1. Np1 O6 Se2 (space group No. 14): r²SCAN stiffness matrix element C11 143 GPa, stiffness matrix element C12 38.0 GPa, stiffness matrix element C13 24.3 GPa, stiffness matrix element C22 98.8 GPa, stiffness matrix element C23 33.3 GPa, stiffness matrix element C33 51.3 GPa
2. Ca5Bi (space group Cmmm): r²SCAN stiffness matrix element C11 38.3 GPa, stiffness matrix element C12 19.7 GPa, stiffness matrix element C13 18.7 GPa, stiffness matrix element C22 43.7 GPa, stiffness matrix element C23 11.9 GPa, stiffness matrix element C33 30.6 GPa